hexagonal HfAu2Zn3 (space group P6/mmm, #191) by DFT (r2SCAN) => mean net atomic charge of Hf from Bader analysis 1.70 e, mean net atomic charge of Au from Bader analysis -1.06 e, mean net atomic charge of Zn from Bader analysis 0.14 e
TiTaSe4 (space group C2/m) by r2SCAN+rVV10 => mean net atomic charge of Ti from Bader analysis 1.66 e, mean net atomic charge of Ta from Bader analysis 1.80 e, mean net atomic charge of Se from Bader analysis -0.87 e
Pu2C2Br (space group C2/c) by DFT (r2SCAN) => mean net atomic charge of Pu from Bader analysis 1.54 e, mean net atomic charge of C from Bader analysis -1.15 e, mean net atomic charge of Br from Bader analysis -0.78 e
Rb2ZnTe2 (space group Ibam) by r2SCAN+rVV10 => mean net atomic charge of Rb from Bader analysis 0.78 e, mean net atomic charge of Zn from Bader analysis 0.55 e, mean net atomic charge of Te from Bader analysis -1.06 e
LaPd4CuZn2 (space group R-3m) by DFT (r2SCAN) => mean net atomic charge of La from Bader analysis 1.51 e, mean net atomic charge of Pd from Bader analysis -0.61 e, mean net atomic charge of Cu from Bader analysis 0.22 e, mean net atomic charge of Zn from Bader analysis 0.35 e
orthorhombic ScTi3Ru4 (space group Pmmm, #47) by DFT (r2SCAN) => mean net atomic charge of Sc from Bader analysis 1.49 e, mean net atomic charge of Ti from Bader analysis 1.44 e, mean net atomic charge of Ru from Bader analysis -1.45 e
BaAgCoF6 (space group P1) by r2SCAN+U => mean net atomic charge of Ag from Bader analysis 0.82 e, mean net atomic charge of Ba from Bader analysis 1.75 e, mean net atomic charge of Co from Bader analysis 1.97 e, mean net atomic charge of F from Bader analysis -0.76 e
orthorhombic Hf4NbRh3 (space group Pmmm, #47) by DFT (r2SCAN) => mean net atomic charge of Hf from Bader analysis 1.34 e, mean net atomic charge of Nb from Bader analysis -0.45 e, mean net atomic charge of Rh from Bader analysis -1.64 e
monoclinic Fe2Ni3Ir5 (space group C2/m, #12) by DFT (r2SCAN) => mean net atomic charge of Fe from Bader analysis 0.71 e, mean net atomic charge of Ni from Bader analysis 0.17 e, mean net atomic charge of Ir from Bader analysis -0.39 e
Zr5Bi3S (space group P63/mcm) by DFT (r2SCAN) => mean net atomic charge of Zr from Bader analysis 1.18 e, mean net atomic charge of Bi from Bader analysis -1.45 e, mean net atomic charge of S from Bader analysis -1.55 e
monoclinic Ti4Rh2Pd3 (space group C2/m, #12) by DFT (r2SCAN) => mean net atomic charge of Ti from Bader analysis 1.41 e, mean net atomic charge of Rh from Bader analysis -1.24 e, mean net atomic charge of Pd from Bader analysis -1.05 e
SrMnIrP2 (space group I-4m2) by DFT (r2SCAN) => mean net atomic charge of Sr from Bader analysis 1.45 e, mean net atomic charge of Mn from Bader analysis 0.80 e, mean net atomic charge of Ir from Bader analysis -0.64 e, mean net atomic charge of P from Bader analysis -0.80 e
orthorhombic Ba2CdThS5 (space group Cmc2_1, #36) by r2SCAN+rVV10 => mean net atomic charge of Ba from Bader analysis 1.49 e, mean net atomic charge of Cd from Bader analysis 0.88 e, mean net atomic charge of Th from Bader analysis 2.35 e, mean net atomic charge of S from Bader analysis -1.24 e
tetragonal SrScPt2Ga (space group I-4m2, #119) by DFT (r2SCAN) => mean net atomic charge of Sr from Bader analysis 1.40 e, mean net atomic charge of Sc from Bader analysis 1.58 e, mean net atomic charge of Pt from Bader analysis -1.58 e, mean net atomic charge of Ga from Bader analysis 0.18 e
monoclinic ScPd2Al2 (space group C2/m, #12) by DFT (r2SCAN) => mean net atomic charge of Sc from Bader analysis 1.61 e, mean net atomic charge of Pd from Bader analysis -2.05 e, mean net atomic charge of Al from Bader analysis 1.25 e
monoclinic Tl2PbCl8 (space group C2/m, #12) by r2SCAN+rVV10 => mean net atomic charge of Tl from Bader analysis 1.35 e, mean net atomic charge of Pb from Bader analysis 1.38 e, mean net atomic charge of Cl from Bader analysis -0.51 e
tetragonal La2Pd4CuGe3 (space group P-4m2, #115) by DFT (r2SCAN) => mean net atomic charge of La from Bader analysis 1.63 e, mean net atomic charge of Pd from Bader analysis -0.73 e, mean net atomic charge of Cu from Bader analysis -0.04 e, mean net atomic charge of Ge from Bader analysis -0.10 e
NaCmF4 (space group P3) by DFT (r2SCAN) => mean net atomic charge of Na from Bader analysis 0.91 e, average QTAIM charge on Cm 2.33 e, mean net atomic charge of F from Bader analysis -0.81 e
NiAs-type chromium antimonide (space group P6_3/mmc, #194) by DFT (r2SCAN) => mean net atomic charge of Cr from Bader analysis 0.70 e, mean net atomic charge of Sb from Bader analysis -0.70 e
triclinic C13H19BO3 (space group P-1, #2) by r2SCAN+rVV10 => mean net atomic charge of C from Bader analysis 0.05 e, mean net atomic charge of H from Bader analysis 0.05 e, mean net atomic charge of B from Bader analysis 2.29 e, mean net atomic charge of O from Bader analysis -1.32 e
hexagonal Sc3RuRh2Ga3 (space group P-62m, #189) by DFT (r2SCAN) => mean net atomic charge of Sc from Bader analysis 1.56 e, mean net atomic charge of Ru from Bader analysis -1.13 e, mean net atomic charge of Rh from Bader analysis -1.56 e, mean net atomic charge of Ga from Bader analysis -0.15 e
orthorhombic Mg6Pd5As (space group Immm, #71) by DFT (r2SCAN) => mean net atomic charge of Mg from Bader analysis 1.59 e, mean net atomic charge of Pd from Bader analysis -1.59 e, mean net atomic charge of As from Bader analysis -1.61 e
PdSi4P4 (space group P1) by DFT (r2SCAN) => mean net atomic charge of Pd from Bader analysis -0.50 e, mean net atomic charge of Si from Bader analysis 1.64 e, mean net atomic charge of P from Bader analysis -1.51 e
monoclinic Pt4Au2Si7 (space group C2/m, #12) by DFT (r2SCAN) => mean net atomic charge of Pt from Bader analysis -1.77 e, mean net atomic charge of Au from Bader analysis -0.38 e, mean net atomic charge of Si from Bader analysis 1.12 e